Computed values

Calculations on Sb₈Se₅STe₆ (Cm, #8) with HSE06+D3(BJ) yield a computed electronic band gap of 0.6 eV.